Within rVV10, ruthenium(III) bromide (RuBr<sub>3</sub>) (C2/m) is found to have a net magnetic moment μ of 0.25 μB per atom. Mn<sub>2</sub>AlPb (I4mm) was studied in HSE06 hybrid DFT, where its Debye temperature derived from elastic moduli equals 389.0 K. Within DFT (PBEsol), Sc2NiGa (P4/mmm) (remark: doubtful: two programs disagree under PBEsol) is found to have a Drude plasma energy ħω_p along the c axis of 2.888 eV and a bulk resistivity × MFP, c direction of 19.94 10⁻¹⁶ Ω m². ordered Cs<sub>0.5</sub>K<sub>0.5</sub>O (C2/c) was studied in DFT (PBEsol), where its Debye temperature derived from elastic moduli equals 186.8 K. Within DFT-LDA, Pd<sub>2</sub>AgSn (P4/mmm) is found to have a ΔE<sub>f</sub> of -0.33 eV atom⁻¹. Ga<sub>3</sub>AlAs<sub>2</sub>Sb<sub>2</sub> (Cmm2) was studied in vdW-DF-cx, where its V/N equals 25.9 Å³/atom. Fe<sub>2</sub>CoNiPd<sub>4</sub>P<sub>4</sub> (I-42m) was studied in HSE06 hybrid DFT, where its longitudinal sound speed in the polycrystalline material equals 5.937 km/s, its shear sound speed (polycrystalline) equals 2.996 km/s and its Debye temperature derived from elastic moduli equals 433.4 K. Sr<sub>2</sub>IrRhN<sub>2</sub> (Pmmm) was studied in PET-OMat-S (machine-learned potential), where its incompressibility equals 103 GPa. Within r2SCAN meta-GGA, ordered In<sub>0.5</sub>Al<sub>0.5</sub>P (Pmm2) is found to have a shear sound speed (polycrystalline) of 3.381 km/s and a Debye temperature derived from elastic moduli of 394.5 K. Rh3Sn (Fmmm) was studied in SCAN+rVV10, where its D(E) averaged from about 0.4 eV below to about 0.4 eV above E<sub>F</sub> equals 1.025 states/eV per atom. Within DFT (PBEsol), RhCu<sub>2</sub> (C2/m) is found to have a D(E) averaged from about 0.2 eV below to about 0.2 eV above E<sub>F</sub> of 1.266 states/eV per atom, an arithmetic mean of the Voigt and Reuss shear moduli of 60.25 GPa, an E<sub>VRH</sub> of 164.5 GPa, a VRH Poisson's ratio of 0.365, a longitudinal sound speed in the polycrystalline material of 5.215 km/s and a shear sound speed (polycrystalline) of 2.403 km/s. Within r2SCAN meta-GGA, BaHgS<sub>2</sub> (R-3m) is found to have a calculated E<sub>g</sub> of 2.64 eV.